| crystal | space group | case | functional | remark | result |
|---|---|---|---|---|---|
| brownmillerite Sr2In2O5 | Ima2 | - | an independent-particle absorption spectrum (r²SCAN, shifted to HSE06's gap) | 1.08 eV above the gap | photon energy at which absorption reaches 1 per μm 3.39 eV |
| Re2Se3S (001) | P-1 | - | r²SCAN+rVV10 | - | surface energy 0.18 J/m² |
| Ag2HfTe3 | C2/m | - | r²SCAN+rVV10 | - | computed band gap 0.72 eV |
| hexagonal divanadium nitride | - | - | r²SCAN, for the best-conducting or the mean polarisation | above a zero of ε1 at 0.53 eV that is too damped to count | energy of the lowest plasmon for the best-conducting or the mean polarisation 13.94 eV |
| NbVO4 | C2/m | - | r²SCAN+U | - | shear modulus 62 GPa; Young's modulus 167 GPa |
| CdZn3S4 | I-42m | temperature: 300 | r²SCAN | - | lattice thermal conductivity in its best direction at 300 K by the Boltzmann equation in r2SCAN 14.24 W/(m K); mean lattice thermal conductivity with one isotope of each element at 300 K by the Boltzmann equation in r2SCAN 14.60 W/(m K); share of the heat-carrying phonons' scattering that is by four-phonon collisions at 300 K by the Boltzmann equation in r2SCAN 17.4 %; free path beyond which half of the heat is carried at 300 K by the Boltzmann equation in r2SCAN 220.8 nm; lattice thermal conductivity along a at 300 K by the Boltzmann equation in r2SCAN 14.24 W/(m K); lattice thermal conductivity along b at 300 K by the Boltzmann equation in r2SCAN 14.24 W/(m K) |
| TaTe5 | Cmcm | - | vdW-DF3-opt2 | - | volume 30.4 Å³ per atom |
| Li4Ni3Sn(PO4)4 | Pm | - | r²SCAN+U | - | shear modulus 42 GPa; Young's modulus 108 GPa |
| CuMg2InS4 | I-42m | - | HSE | - | computed band gap 2.41 eV |
| Hf2TiN2 | C2/m | - | r²SCAN | - | volume 13.0 Å³ per atom |
| MgRuO4 | P2/c | - | HSE | - | computed band gap 1.37 eV |
| Ba2OTe | P4/nmm | - | HSE | - | least vertical distance from the electrons' band to the next, near its edge, in HSE06, up to 5 eV 0.80 eV; greater of the two carriers' density-of-states masses in HSE06 1.414 mₑ |